First-principles data

According to r²SCAN-D4//PBE0-D3(BJ), the gas-phase reaction GaCp + H2O → Ga(OH) + CpH (remark: not checked against measurements) has an enthalpy of reaction at 298 K of 51.0 kJ/mol.